Computed values

Ga₂NP (P-4m2, #115) by PBE => energy of mixing from GaP and GaN in the F-43m structure 229.2 meV/atom